Computed values

BCl adsorbate on Rh(100) / r2SCAN+rVV10//rev-vdW-DF2 (remark: the same calculation in rev-vdW-DF2 missed its lab check) / ΔE_f (vs. BH3(g), HCl(g), H2(g)): -3.35 eV
Si vacancy near the interface of nitrided SiO2 on Si0.75Ge0.25(110) strained to Si, Si0.75Ge0.25 side, 2.7 Å from interface 1, Ge_2Si_2 site, E_F at Si0.75Ge0.25 VBM, Si chemical potential from Si / r2SCAN (remark: one site in one model; a nearby site is lower; a lower state of another sort isn't counted; the defect moves or rebonds away from this site; includes a wider rearrangement of the stack; its rebonding leaves an atom further out short of a bond; not checked against measurements) / defect formation energy in charge state 0: 2.96 eV
interstitial O near the interface of amorphous Al2O3 on amorphous InGaZn4O7, 0.3 Å into the amorphous Al2O3 from interface 2, bonded to 3 Al at charge 0, bonded to 3 Al at charge -2, Fermi level at the VBM of amorphous InGaZn4O7, against O2 molecules / HISS (remark: one site in one model; the defect moves or rebonds away from this site; not checked against measurements) / defect formation energy in charge state 0: 0.59 eV
interstitial oxygen near the interface between amorphous HfO2 and monolayer MoS2, 0.1 Å into the monolayer MoS2 from interface 2, bonded to 3 Hf at charge +2, bonded to 3 Hf at charge -2, Fermi level at the VBM of monolayer MoS2, against O2 molecules / HISS (remark: one site in one model; the defect moves or rebonds away from this site; its depth differs with its charge; not checked against measurements) / defect formation energy in charge state -2: 3.58 eV